When Pd3In [Pm-3m] is calculated with DFT-LDA, the calculated E_gap is 0.00 eV.